r2SCAN gives the Pu-Zn compound PuZn2 (Fd-3m, #227) a principal EFG component Vzz at the Zn site of 2.89 ×10²¹ V/m², an asymmetry parameter η of the Zn EFG tensor of 0.23, a modulus of the zinc nuclear quadrupole coupling e²Qq/h of 8.53 MHz and a position of the highest-frequency peak in the zinc NQR spectrum of 2.53 MHz.
r2SCAN predicts that the Ca-Pd-Ga-Sn compound Ca3PdGa3Sn2 (P-62m, #189) has a principal EFG component Vzz at the Sn site of -25.5 ×10²¹ V/m² and an asymmetry parameter η of the Sn EFG tensor of 0.00.
r2SCAN predicts that the Mg-Pd-Al compound MgPd8Al2 (Immm, #71) has a principal EFG component Vzz at the Mg site of 0.29 ×10²¹ V/m², an asymmetry parameter η of the Mg EFG tensor of 0.52, a modulus of the magnesium nuclear quadrupole coupling e²Qq/h of 1.42 MHz, a position of the highest-frequency peak in the magnesium NQR spectrum of 0.405 MHz, a principal EFG component Vzz at the Al site of 0.62 ×10²¹ V/m² and an asymmetry parameter η of the Al EFG tensor of 0.80.
r2SCAN gives TaVW4 (P4/mmm) a principal EFG component Vzz at the Ta site of 5.06 ×10²¹ V/m², an asymmetry parameter η of the Ta EFG tensor of 0.00, a modulus of the tantalum nuclear quadrupole coupling e²Qq/h of 388 MHz, a position of the highest-frequency peak in the tantalum NQR spectrum of 83.1 MHz, a principal EFG component Vzz at the V site of -0.49 ×10²¹ V/m² and an asymmetry parameter η of the V EFG tensor of 0.00.
r2SCAN+rVV10 gives Al3Te3I (Pnma, #62) a principal EFG component Vzz at the I site of 47.8 ×10²¹ V/m², an asymmetry parameter η of the I EFG tensor of 0.18, a modulus of the iodine nuclear quadrupole coupling e²Qq/h of 796 MHz and a position of the highest-frequency peak in the iodine NQR spectrum of 237 MHz.
r2SCAN+rVV10 gives BaAuPuTe3 (barium gold plutonium telluride) (Cmcm, #63) a principal EFG component Vzz at the Ba site of -2.17 ×10²¹ V/m², an asymmetry parameter η of the Ba EFG tensor of 0.00, a modulus of the barium nuclear quadrupole coupling e²Qq/h of 12.4 MHz and a position of the highest-frequency peak in the barium NQR spectrum of 6.20 MHz.
r2SCAN predicts that VZn (Cmme) has a principal EFG component Vzz at the V site of 3.06 ×10²¹ V/m², an asymmetry parameter η of the V EFG tensor of 0.45, a modulus of the vanadium nuclear quadrupole coupling e²Qq/h of 3.85 MHz, a position of the highest-frequency peak in the vanadium NQR spectrum of 0.808 MHz, a principal EFG component Vzz at the Zn site of 2.52 ×10²¹ V/m² and an asymmetry parameter η of the Zn EFG tensor of 0.65.
r2SCAN+rVV10 gives CdMoTeO6 (P-421m) a principal EFG component Vzz at the Cd site of 2.07 ×10²¹ V/m², an asymmetry parameter η of the Cd EFG tensor of 0.00, a principal EFG component Vzz at the Mo site of -9.79 ×10²¹ V/m², an asymmetry parameter η of the Mo EFG tensor of 0.61, a modulus of the molybdenum nuclear quadrupole coupling e²Qq/h of 5.21 MHz and a position of the highest-frequency peak in the molybdenum NQR spectrum of 1.47 MHz.
r2SCAN gives CaBiTiO5 (calcium bismuth titanium oxide) (P21/c, #14) a principal EFG component Vzz at the Ca site of -3.36 ×10²¹ V/m², an asymmetry parameter η of the Ca EFG tensor of 0.87, a modulus of the calcium nuclear quadrupole coupling e²Qq/h of 3.31 MHz, a position of the highest-frequency peak in the calcium NQR spectrum of 0.652 MHz, a principal EFG component Vzz at the Bi site of -17.9 ×10²¹ V/m² and an asymmetry parameter η of the Bi EFG tensor of 0.30.
r2SCAN gives the Y-Pd-Ag-Ga compound Y2PdAgGa4 (Amm2, #38) a principal EFG component Vzz at the Pd site of -3.54 ×10²¹ V/m², an asymmetry parameter η of the Pd EFG tensor of 0.62, a modulus of the palladium nuclear quadrupole coupling e²Qq/h of 56.4 MHz, a position of the highest-frequency peak in the palladium NQR spectrum of 15.9 MHz, a principal EFG component Vzz at the Ag site of 1.98 ×10²¹ V/m² and an asymmetry parameter η of the Ag EFG tensor of 0.02.
r2SCAN+rVV10 predicts that Cs6PbS4 (cesium lead sulfide) (P63mc, #186) has a principal EFG component Vzz at the Pb site of -5.41 ×10²¹ V/m² and an asymmetry parameter η of the Pb EFG tensor of 0.00.
r2SCAN gives Mg2GaO2(BO3) (Pbam, #55) a principal EFG component Vzz at the Ga site of 6.76 ×10²¹ V/m², an asymmetry parameter η of the Ga EFG tensor of 0.66, a modulus of the gallium nuclear quadrupole coupling e²Qq/h of 28.0 MHz, a position of the highest-frequency peak in the gallium NQR spectrum of 15.0 MHz, a principal EFG component Vzz at the B site of 2.74 ×10²¹ V/m² and an asymmetry parameter η of the B EFG tensor of 0.11.
r2SCAN gives Fe3Rh3Pd2 (Immm) a principal EFG component Vzz at the Pd site of 2.84 ×10²¹ V/m², an asymmetry parameter η of the Pd EFG tensor of 0.01, a modulus of the palladium nuclear quadrupole coupling e²Qq/h of 45.2 MHz and a position of the highest-frequency peak in the palladium NQR spectrum of 13.6 MHz.
r2SCAN predicts that the Y-Ga-Sn compound Y5Ga2Sn2 (Cmce, #64) has a principal EFG component Vzz at the Ga site of 4.57 ×10²¹ V/m², an asymmetry parameter η of the Ga EFG tensor of 0.27, a modulus of the gallium nuclear quadrupole coupling e²Qq/h of 18.9 MHz, a position of the highest-frequency peak in the gallium NQR spectrum of 9.56 MHz, a principal EFG component Vzz at the Sn site of 13.5 ×10²¹ V/m² and an asymmetry parameter η of the Sn EFG tensor of 0.09.
r2SCAN gives Sc2ZrN (scandium zirconium nitride) (Immm, #71) a principal EFG component Vzz at the Sc site of 2.33 ×10²¹ V/m², an asymmetry parameter η of the Sc EFG tensor of 0.96, a modulus of the scandium nuclear quadrupole coupling e²Qq/h of 12.4 MHz, a position of the highest-frequency peak in the scandium NQR spectrum of 2.39 MHz, a principal EFG component Vzz at the Zr site of -15.6 ×10²¹ V/m² and an asymmetry parameter η of the Zr EFG tensor of 0.10.
r2SCAN gives NbRhPtCu (I-4m2) a principal EFG component Vzz at the Cu site of -2.92 ×10²¹ V/m², an asymmetry parameter η of the Cu EFG tensor of 0.00, a modulus of the copper nuclear quadrupole coupling e²Qq/h of 15.5 MHz and a position of the highest-frequency peak in the copper NQR spectrum of 7.76 MHz.
r2SCAN+rVV10 predicts that SrPdTe (strontium palladium telluride) (P63/mmc, #194) has a principal EFG component Vzz at the Sr site of -0.073 ×10²¹ V/m², an asymmetry parameter η of the Sr EFG tensor of 0.00, a modulus of the strontium nuclear quadrupole coupling e²Qq/h of 0.538 MHz, a position of the highest-frequency peak in the strontium NQR spectrum of 0.090 MHz, a principal EFG component Vzz at the Te site of -16.4 ×10²¹ V/m² and an asymmetry parameter η of the Te EFG tensor of 0.00.
r2SCAN predicts that HfZrO4 (P4/nbm) has a principal EFG component Vzz at the Hf site of 6.07 ×10²¹ V/m², an asymmetry parameter η of the Hf EFG tensor of 0.00, a modulus of the hafnium nuclear quadrupole coupling e²Qq/h of 495 MHz, a position of the highest-frequency peak in the hafnium NQR spectrum of 106 MHz, a principal EFG component Vzz at the Zr site of -7.07 ×10²¹ V/m² and an asymmetry parameter η of the Zr EFG tensor of 0.00.
r2SCAN+rVV10 predicts that Np2SnCl8 (neptunium tin chloride) (C2/m, #12) has a principal EFG component Vzz at the Sn site of 8.43 ×10²¹ V/m² and an asymmetry parameter η of the Sn EFG tensor of 0.09.
r2SCAN gives La3Y2NbN6 (C2/m) a principal EFG component Vzz at the Y site of 3.60 ×10²¹ V/m², an asymmetry parameter η of the Y EFG tensor of 0.19, a principal EFG component Vzz at the Nb site of 2.91 ×10²¹ V/m², an asymmetry parameter η of the Nb EFG tensor of 0.47, a modulus of the niobium nuclear quadrupole coupling e²Qq/h of 22.5 MHz and a position of the highest-frequency peak in the niobium NQR spectrum of 3.68 MHz.
r2SCAN gives RhTiRuSe4 (rhodium titanium ruthenium selenide) (Cm, #8) a principal EFG component Vzz at the Ru site of 4.96 ×10²¹ V/m², an asymmetry parameter η of the Ru EFG tensor of 0.41, a modulus of the ruthenium nuclear quadrupole coupling e²Qq/h of 55.2 MHz and a position of the highest-frequency peak in the ruthenium NQR spectrum of 16.1 MHz.
r2SCAN+U predicts that RbCaNpBr6 (rubidium calcium neptunium bromide) (P-31c, #163) has a principal EFG component Vzz at the Rb site of -0.39 ×10²¹ V/m², an asymmetry parameter η of the Rb EFG tensor of 0.00, a modulus of the rubidium nuclear quadrupole coupling e²Qq/h of 1.26 MHz, a position of the highest-frequency peak in the rubidium NQR spectrum of 0.629 MHz, a principal EFG component Vzz at the Ca site of 0.158 ×10²¹ V/m² and an asymmetry parameter η of the Ca EFG tensor of 0.00.
r2SCAN predicts that KTlUO4 (potassium thallium uranium oxide) (I4mm, #107) has a principal EFG component Vzz at the K site of -1.20 ×10²¹ V/m², an asymmetry parameter η of the K EFG tensor of 0.00, a modulus of the potassium nuclear quadrupole coupling e²Qq/h of 1.74 MHz, a position of the highest-frequency peak in the potassium NQR spectrum of 0.872 MHz, a principal EFG component Vzz at the Tl site of -5.78 ×10²¹ V/m² and an asymmetry parameter η of the Tl EFG tensor of 0.00.
r2SCAN predicts that LaNi2B2 (C2/c) has a principal EFG component Vzz at the La site of 13.6 ×10²¹ V/m², an asymmetry parameter η of the La EFG tensor of 0.14, a modulus of the lanthanum nuclear quadrupole coupling e²Qq/h of 67.5 MHz, a position of the highest-frequency peak in the lanthanum NQR spectrum of 14.4 MHz, a principal EFG component Vzz at the Ni site of -3.31 ×10²¹ V/m² and an asymmetry parameter η of the Ni EFG tensor of 0.86.
r2SCAN predicts that ZrCrB2 (zirconium chromium boride) (Amm2, #38) has a principal EFG component Vzz at the Zr site of 2.90 ×10²¹ V/m², an asymmetry parameter η of the Zr EFG tensor of 0.90, a modulus of the zirconium nuclear quadrupole coupling e²Qq/h of 12.4 MHz, a position of the highest-frequency peak in the zirconium NQR spectrum of 3.32 MHz, a principal EFG component Vzz at the Cr site of 2.11 ×10²¹ V/m² and an asymmetry parameter η of the Cr EFG tensor of 0.29.
r2SCAN+rVV10 predicts that NaAgTiCl6 (P312) has a principal EFG component Vzz at the Na site of -0.029 ×10²¹ V/m², an asymmetry parameter η of the Na EFG tensor of 0.00, a modulus of the sodium nuclear quadrupole coupling e²Qq/h of 0.072 MHz, a position of the highest-frequency peak in the sodium NQR spectrum of 0.036 MHz, a principal EFG component Vzz at the Ag site of 2.54 ×10²¹ V/m² and an asymmetry parameter η of the Ag EFG tensor of 0.00.
r2SCAN predicts that BaYCuO3 (Cmcm) has a principal EFG component Vzz at the Ba site of 9.90 ×10²¹ V/m², an asymmetry parameter η of the Ba EFG tensor of 0.19, a modulus of the barium nuclear quadrupole coupling e²Qq/h of 56.5 MHz, a position of the highest-frequency peak in the barium NQR spectrum of 28.4 MHz, a principal EFG component Vzz at the Y site of 11.0 ×10²¹ V/m² and an asymmetry parameter η of the Y EFG tensor of 0.67.
r2SCAN predicts that the La-Pt-Ga-Bi compound La2Pt4Ga3Bi (P-4m2, #115) has a principal EFG component Vzz at the La site of 6.66 ×10²¹ V/m², an asymmetry parameter η of the La EFG tensor of 0.59, a modulus of the lanthanum nuclear quadrupole coupling e²Qq/h of 33.2 MHz, a position of the highest-frequency peak in the lanthanum NQR spectrum of 6.86 MHz, a principal EFG component Vzz at the Bi site of -27.7 ×10²¹ V/m² and an asymmetry parameter η of the Bi EFG tensor of 0.00.
r2SCAN+rVV10 predicts that Rb2SnTeS2 (C2/m) has a principal EFG component Vzz at the Sn site of -14.3 ×10²¹ V/m², an asymmetry parameter η of the Sn EFG tensor of 0.76, a principal EFG component Vzz at the Te site of 65.4 ×10²¹ V/m² and an asymmetry parameter η of the Te EFG tensor of 0.04.
r2SCAN gives Y3Mg3Rh2Cu (P-62m) a principal EFG component Vzz at the Y site of 3.82 ×10²¹ V/m², an asymmetry parameter η of the Y EFG tensor of 0.64, a principal EFG component Vzz at the Mg site of -0.45 ×10²¹ V/m², an asymmetry parameter η of the Mg EFG tensor of 0.13, a modulus of the magnesium nuclear quadrupole coupling e²Qq/h of 2.15 MHz and a position of the highest-frequency peak in the magnesium NQR spectrum of 0.644 MHz.
r2SCAN+U gives CoMnB2O5 (P-1) a principal EFG component Vzz at the Co site of 8.86 ×10²¹ V/m², an asymmetry parameter η of the Co EFG tensor of 0.78, a modulus of the cobalt nuclear quadrupole coupling e²Qq/h of 90.0 MHz, a position of the highest-frequency peak in the cobalt NQR spectrum of 18.0 MHz, a principal EFG component Vzz at the Mn site of 2.35 ×10²¹ V/m² and an asymmetry parameter η of the Mn EFG tensor of 0.29.
r2SCAN predicts that Mn4ZnC2As (P-6m2, #187) has a principal EFG component Vzz at the Zn site of -6.83 ×10²¹ V/m², an asymmetry parameter η of the Zn EFG tensor of 0.00, a modulus of the zinc nuclear quadrupole coupling e²Qq/h of 20.2 MHz, a position of the highest-frequency peak in the zinc NQR spectrum of 6.05 MHz, a principal EFG component Vzz at the C site of 0.53 ×10²¹ V/m² and an asymmetry parameter η of the C EFG tensor of 0.00.